[r²SCAN+rVV10] amorphous Si3N4 with 4.3 NH2 and 4.3 NH per nm², reaction N-H* + Ru(EtCp)2 → N-Ru(EtCp)* + EtCpH (Ru(EtCp)2 = bis(ethylcyclopentadienyl)ruthenium) at a full inhibitor layer of benzoic acid (bound by PhCOOH + NH2* → C7H5O2* + NH3; 4.3 per nm²), less one molecule per cell,, 1.16 nm² cell (remark: not checked against measurements; from a constrained structure, not a true saddle; its edge-sharing tetrahedra may be unusually reactive; one patch of a glass that a learned potential made; the slab has a lower form): TS energy relative to separated reactants = 4.66 eV, activation barrier relative to the adsorbed state = 5.50 eV, TS energy on the inhibited surface relative to that on the uninhibited surface, each at its best site = 3.05 eV
[optB88-vdW//r²SCAN+rVV10] clean copper (111) surface, reaction [C2H3O2]* + Hf(NEtMe)4 → NEtMe* + [C2H3O2]Hf(NEtMe)3* (Hf(NEtMe)4 = tetrakis(ethylmethylamido)hafnium) at a full inhibitor layer of acetic acid (bound by AcOH → C2H3O2* + ½ H2; 6.7 per nm²), less one molecule per cell,, 1.48 nm² surface unit cell (remark: not checked against measurements; an unconfirmed saddle): TS energy relative to separated reactants = 0.68 eV, activation barrier relative to the adsorbed state = 1.66 eV
[r²SCAN+rVV10] dehydrated a-SiO2 (1.4 free OH nm⁻², strained and exposed Si), reaction HfCl4 → HfCl3* + Cl* at a full inhibitor layer of aniline (bound by aniline → C6H6N* + H*; 1.4 per nm²), 1.45 nm² surface unit cell (remark: not checked against measurements; an unconfirmed saddle; one patch of a glass that a learned potential made; the slab has a lower form): TS energy relative to separated reactants = 0.12 eV, activation barrier relative to the adsorbed state = 1.32 eV, TS energy on the inhibited surface relative to that on the uninhibited surface, each at its best site = 1.10 eV
[r²SCAN+rVV10] hydroxylated monoclinic ZrO2(-111), with 4.5 bridging OH per nm², reaction [C4H8O]H* + HfCl4 → [C4H8O]HfCl3* + HCl at a full inhibitor layer of butanal (bound by butanal + H* → C4H9O*; 3.0 per nm²), less one molecule per cell,, 1.33 nm² cell (remark: not checked against measurements; an unconfirmed saddle): TS energy relative to separated reactants = -0.53 eV, activation barrier relative to the adsorbed state = 2.41 eV
[rev-vdW-DF2//r²SCAN+rVV10] wurtzite-type CoO(0001) surface with a bridging OH coverage of 5.7 nm⁻² (model of the native oxide of Co), reaction O-H* + Ru(EtCp)2 → O-Ru(EtCp)* + EtCpH (Ru(EtCp)2 = bis(ethylcyclopentadienyl)ruthenium) at a full inhibitor layer of acetylacetone (enol) (bound by Hacac + OH* → C5H7O2* + H2O; 2.8 per nm²), 1.40 nm² surface unit cell (remark: not checked against measurements; a higher saddle may lie on the way; an unconfirmed saddle; other bonds change too; this method nearly closes the oxide's gap): TS energy relative to separated reactants = 3.30 eV, activation barrier relative to the adsorbed state = 3.99 eV, TS energy on the inhibited surface relative to that on the uninhibited surface, each at its best site = 2.27 eV
[optB88-vdW//r²SCAN+rVV10] bare W(110), reaction [C8H20NSi]* + HfCl4 → Cl* + [C8H20NSi]HfCl3* at a full inhibitor layer of butyl(dimethylamino)dimethylsilane (bound by SiMe2(nBu)(NMe2) → SiC8H20N* + ½ H2; 2.0 per nm²), 1.48 nm² cell (remark: not checked against measurements; from a constrained structure, not a true saddle): TS energy relative to separated reactants = 0.73 eV, activation barrier relative to the adsorbed state = 1.31 eV
[rev-vdW-DF2 on r²SCAN+rVV10 geometries] glassy phosphosilicate network of composition Si32P4O74 with 0.125 P atoms per Si, reaction Si-O + HBr → Si-Br + H-O of one molecule with one Si-O bond, attack at the Si of one SiO4 unit, 1.61 Å bond taken as typical, leaving O shared by 2 Si with a bridging angle of 162° (remark: barely checked against measurements; the glass is a bond-switching model; probably about 0.2 eV too low, to judge by coupled cluster on molecules; the attacked bond doesn't fully break): reaction barrier measured from the free molecule and the empty glass = 1.62 eV, E_act with respect to the molecule's most favorable state next to the bond = 1.93 eV
[rev-vdW-DF2//r²SCAN+rVV10] amorphous HfO2 with 6.7 OH/nm², reaction [C4H12NSi]* + Ru(tmm)(CO)3 → [C4H12NSi]Ru(tmm)(CO)2* + CO (Ru(tmm)(CO)3 = tricarbonyl(trimethylenemethane)ruthenium) at a full inhibitor layer of bis(dimethylamino)dimethylsilane (bound by SiMe2(NMe2)2 + H* → SiC4H12N* + C2H7N; 1.7 per nm²), less one molecule per cell,, 1.19 nm² surface unit cell (remark: not checked against measurements; an unconfirmed saddle; one patch of a glass that a learned potential made): TS energy relative to separated reactants = 1.70 eV, activation barrier relative to the adsorbed state = 2.45 eV
[r²SCAN+rVV10] amorphous Al2O3 with 7.2 OH per nm², reaction O-H* + HfCpCl3 → O-Hf(C5H5)Cl2* + HCl (HfCpCl3 = trichloro(cyclopentadienyl)hafnium), 1.11 nm² cell (remark: this method missed its lab check on barriers; a higher saddle may lie on the way; a lower path may exist; one patch of a glass that a learned potential made; other bonds change too; the slab has a lower form): TS energy relative to separated reactants = -0.92 eV
[r²SCAN+rVV10] amorphous TiO2 with 4.1 OH/nm², reaction O-H* + Hf(NMe2)4 → O-Hf(NMe2)3* + HNMe2 (Hf(NMe2)4 = tetrakis(dimethylamido)hafnium) at a full inhibitor layer of bis(dimethylamino)dimethylsilane (bound by SiMe2(NMe2)2 + H* → SiC4H12N* + C2H7N; 2.0 per nm²), less one molecule per cell,, 1.46 nm² surface unit cell (remark: not checked against measurements; an unconfirmed saddle; one patch of a glass that a learned potential made): TS energy relative to separated reactants = -1.18 eV, activation barrier relative to the adsorbed state = 0.85 eV, TS energy on the inhibited surface relative to that on the uninhibited surface, each at its best site = 1.01 eV
[rev-vdW-DF2//r²SCAN+rVV10] bare TiN(100), reaction [C4H9S]* + Hf(NMe2)4 → NMe2* + [C4H9S]Hf(NMe2)3 (Hf(NMe2)4 = tetrakis(dimethylamido)hafnium) at a full inhibitor layer of butanethiol (bound by BuSH → C4H9S* + ½ H2; 5.6 per nm²), less one molecule per cell,, 1.78 nm² cell (remark: not checked against measurements; from a constrained structure, not a true saddle; the reference layer relaxed to a lower form): TS energy relative to separated reactants = 3.11 eV
[rev-vdW-DF2//r²SCAN+rVV10] bare Ru(0001), reaction [C4H9O3P]H* + HfCp(NMe2)3 → [C4H9O3P]Hf(C5H5)(NMe2)2* + HNMe2 (HfCp(NMe2)3 = (cyclopentadienyl)tris(dimethylamido)hafnium) at a full inhibitor layer of butylphosphonic acid (bound by BuPO3H2 → PC4H10O3* + ½ H2; 5.7 per nm²), less one molecule per cell,, 1.57 nm² cell (remark: not checked against measurements; an unconfirmed saddle; the reference layer relaxed to a lower form): TS energy relative to separated reactants = 1.96 eV, activation barrier relative to the adsorbed state = 2.52 eV
[PBE0-D3(BJ) on r²SCAN+rVV10 geometries] boron-doped amorphous silica (4 B per 15 Si, Si30B8O72 supercell), reaction Si-O + HF → Si-F + H-O of one molecule with one Si-O bond, attack at the Si of one SiO4 unit, 1.63 Å bond taken as typical, leaving O shared by 2 Si with a bridging angle of 126° (remark: barely checked against measurements; the glass is a bond-switching model; probably about 0.2 eV too low, to judge by coupled cluster on molecules; the highest of 2 saddles): reaction barrier measured from the free molecule and the empty glass = 1.15 eV, E_act with respect to the molecule's most favorable state next to the bond = 1.43 eV
[r²SCAN+rVV10] clean molybdenum (110) surface, reaction Mo(cht)(CO)3 → Mo(cht)(CO)2* + CO* (Mo(cht)(CO)3 = tricarbonyl(cycloheptatriene)molybdenum) at a full inhibitor layer of butylphosphonic acid (bound by BuPO3H2 → PC4H10O3* + ½ H2; 5.9 per nm²), less one molecule per cell,, 1.54 nm² surface unit cell (remark: not checked against measurements; from a constrained structure, not a true saddle; the inhibitors move aside, over an unknown barrier; the reference layer relaxed to a lower form): TS energy relative to separated reactants = 7.31 eV, activation barrier relative to the adsorbed state = 7.88 eV, TS energy on the inhibited surface relative to that on the uninhibited surface, each at its best site = 12.91 eV
[PBE0-D3(BJ) on r²SCAN+rVV10 geometries] a-SiBCN containing 8 at.% H (Si28B24N54C8H10 cell), reaction Si-N + H2 → Si-H + H-N of one molecule with one Si-N bond, one reaction site selected for a low transition state, bond length 1.97 Å, 4 N on the attacked Si, 1 B and 3 Si on the leaving N, angles to that bond at N of 82°, 106° and 126° (remark: barely checked against measurements; the glass is a bond-switching model; this glass's gap and easiest reactions may be those of defects; probably about 0.2 eV too low, to judge by coupled cluster on molecules): reaction barrier measured from the free molecule and the empty glass = 0.71 eV, E_act with respect to the molecule's most favorable state next to the bond = 0.85 eV
[PBE0-D3(BJ) on r²SCAN+rVV10 geometries] hydrogenated amorphous silicon carbonitride (SiCN:H) with 39% H (modelled as Si36N22C28H54), reaction Si-H + HBr → Si-Br + H2 of one molecule with one Si-H bond, mean over 3 typical bonds (remark: barely checked against measurements; the glass is a bond-switching model; probably about 0.2 eV too low, to judge by coupled cluster on molecules): reaction barrier measured from the free molecule and the empty glass = 0.88 eV, E_act with respect to the molecule's most favorable state next to the bond = 1.39 eV